{"formula": "amorphous InGaZnO4", "case": "In atom (bonded to 5 O; 3.10 Å from the defect) at an O vacancy holding one H (charge -1; as H on metal; the missing O was bonded to 3 In; nearest metals In at 1.9 Å, In at 2.0 Å, In at 2.2 Å, Zn at 3.0 Å and In at 3.1 Å)", "xc": "LAK on r2SCAN geometries", "remark": "such values missed their lab check, which had only other elements; a learned potential made the glass; it may ionize in a larger cell; metals trap two of the electrons, and in HSE06 such forms are almost never as stable as charge +1", "quadrupole coupling C_Q of ¹¹⁵In [MHz]": 268}